First-principles data

C17H13NOS2 (P-1) by r2SCAN => r2SCAN gap without the coupling 1.91 eV
Sr3GeS4 (Pmmm) by r2SCAN => r2SCAN gap without the coupling 1.81 eV
CsKAuH3 (P6_3/mmc, No. 194) by r2SCAN => r2SCAN gap without the coupling 2.59 eV
Si2C3H6Cl4 (P-1, No. 2) by r2SCAN => r2SCAN gap without the coupling 5.81 eV
Cu2TeCl2 (P-1, No. 2) by r2SCAN => r2SCAN gap without the coupling 0.08 eV
AlN (Fm-3m) by r2SCAN => r2SCAN gap without the coupling 5.52 eV [measured: AlN (wurtzite, P63mc): band gap 6.0 eV (300 K)]
LiSO3F (C2/m) by r2SCAN => r2SCAN gap without the coupling 6.91 eV
Rb2NaI3 (Immm) by r2SCAN => r2SCAN gap without the coupling 4.27 eV
LiPtInO4 (Imma) by r2SCAN => r2SCAN gap without the coupling 2.06 eV
Sr3In2O6 (I4/mmm, No. 139) by r2SCAN => r2SCAN gap without the coupling 1.45 eV
Tl2SrSnCl6 (R3, No. 146) by r2SCAN => r2SCAN gap without the coupling 3.46 eV
Ba4OF6 (P6_3mc, No. 186) by r2SCAN => r2SCAN gap without the coupling 4.27 eV
Sb6O5F8 (P1, No. 1) by r2SCAN => r2SCAN gap without the coupling 3.60 eV
KPd2Se3 (R-3m, No. 166) by r2SCAN => r2SCAN gap without the coupling 0.78 eV
La4Cu6MgS10 (P-1, No. 2) by r2SCAN => r2SCAN gap without the coupling 1.84 eV
Zn2SnSe4 (P-42m, No. 111) by r2SCAN => r2SCAN gap without the coupling 0.87 eV
Rb3AgGe4 (Pmmn) by r2SCAN => r2SCAN gap without the coupling 1.14 eV
Rb4LaAc3S8 (R-3m, No. 166) by r2SCAN => r2SCAN gap without the coupling 3.12 eV
SiH2SeS (P1) by r2SCAN => r2SCAN gap without the coupling 1.06 eV
Li2PbThBr8 (P-1, No. 2) by r2SCAN => r2SCAN gap without the coupling 3.57 eV
Li3YBi2S6 (C2/m) by r2SCAN => r2SCAN gap without the coupling 2.32 eV
LaNpO5 (C2/c, No. 15) by r2SCAN => r2SCAN gap without the coupling 1.41 eV
Mg2Sn3O8 (C2/m) by r2SCAN => r2SCAN gap without the coupling 3.13 eV
LaCuSnS3 (P2_1/m, No. 11) by r2SCAN => r2SCAN gap without the coupling 0.92 eV
CsTlZrF6 (P312, No. 149) by r2SCAN => r2SCAN gap without the coupling 5.55 eV
Ag3RhF6 (Fmmm, No. 69) by r2SCAN => r2SCAN gap without the coupling 0.94 eV
BaHfGe2O7 (C2, No. 5) by r2SCAN => r2SCAN gap without the coupling 4.36 eV
Ba3AsOCl (P21/m) by r2SCAN => r2SCAN gap without the coupling 1.73 eV
scandium(III) telluride (C2/m, No. 12) by r2SCAN => r2SCAN gap without the coupling 0.22 eV
RbSbSeO6 (P312, No. 149) by r2SCAN => r2SCAN gap without the coupling 3.20 eV
BaScNpO6 (P-31c) by r2SCAN => r2SCAN gap without the coupling 1.48 eV
SrAgInF6 (P42nm) by r2SCAN => r2SCAN gap without the coupling 2.62 eV